First-principles data

ωB97M-V//ωB97X-D3(BJ) run on gas-phase dissociation SiF(OMe)3 → Si(OMe)3 + F (remark: not checked against measurements) finished: bond dissociation energy at 0 K = 7.10 eV
PBE0-D3(BJ)//ωB97X-D3(BJ) run on gas-phase dissociation HfH(iPr)3 → Hf(iPr)3 + H (remark: not checked against measurements) finished: bond dissociation energy at 0 K = 3.45 eV
ωB97M-V//ωB97X-D3(BJ) run on gas-phase bond fission of AsFCl yielding AsF + Cl (remark: not checked against measurements) finished: bond dissociation energy at 0 K = 3.32 eV
r2SCAN-D4//ωB97X-D3(BJ) run on loss of OH from (CF3)2CHOH to give CF3CHCF3 in the gas phase, parent molecule: hexafluoroisopropanol (remark: not checked against measurements) finished: bond dissociation energy at 0 K = 3.78 eV